Calculations on BaSrMnWO6 (F-43m) (at 4 GPa) with SevenNet-0 (machine-learned potential) yield a volume of 13.7 Å³/atom.
With HSE06@PBE, we obtain for ordered GeSe0.375Te0.625 (Cm) (-1.5% biaxial strain in the (001) plane) a computed band gap of 0.59 eV.
Calculations on Sr4V2BiO9 (Cm) with PBE+U yield a net magnetic moment of 0.16 μB/atom.
With GFN1-xTB (tight binding), we obtain for ordered AlP0.75As0.25 (Amm2) a shear modulus (Hill average) of 35.75 GPa, a Young's modulus (Hill average) of 91.62 GPa, a Poisson's ratio (Hill average) of 0.281, a Vickers hardness (empirical estimate) of 5.399 GPa, a longitudinal speed of sound in a polycrystal of 6.631 km/s and a transverse speed of sound in a polycrystal of 3.658 km/s.
With PBE, we obtain for Ta3Nb4N7 (I4/mmm) (-3% biaxial strain in the (001) plane, other dimensions held) a density of states within about 0.4 eV of the Fermi level of 0.430 states/eV per atom, an energy relative to the unstrained cell of 54.00 meV/atom and a mean in-plane stress, positive in tension of -29.00 GPa.
Calculations on MnCoNi6 (P4/mmm) with PBEsol (remark: without LO-TO splitting) yield a highest zone-center phonon frequency of 291 cm-1.
Calculations on Zn3S2Se (I-4m2) with MACE-MPA-0 (machine-learned potential) (remark: without LO-TO splitting) yield a highest zone-center phonon frequency of 297 cm-1.
Calculations on face-centered cubic Pd (at 20 GPa) with PBEsol yield a density of states within about 0.2 eV of the Fermi level of 2.035 states/eV per atom, a mean Fermi velocity of 3.128 10⁵ m/s, a Drude plasma energy (mean over directions) of 7.812 eV and a resistivity times mean free path, ρλ (mean over directions) of 3.909 10⁻¹⁶ Ω m². Measurements on Pd (Fm-3m) at ambient pressure find a plasma energy of 6.5 eV (crystalline, Drude range up to 0.16 eV, damping 0.16 eV, optical).